Computed values

Q: What does PBEsol (partly with r²SCAN force constants) + T-matrix and Boltzmann transport give for an Er atom occupying a C lattice site in 4H-SiC [P63mc, hexagonal] (4H structure, erbium relaxes away from the quasi-cubic carbon site to resemble an interstitial next to a vacancy, net charge +3, 1 × 10^20 defects/cm^3, ignoring scattering by free carriers, mean over all directions) (remark: the same calculation in r2SCAN missed its lab check on dopants that give free carriers; the defect's scattering is probably a little low; from a small supercell, whose images affect the defect strongly; sensitive to a small gap between the defect's levels)?
A: The reduction of the lattice thermal conductivity at 300 K is 80 % and the added thermal resistivity at 300 K is 9.5 m K/kW.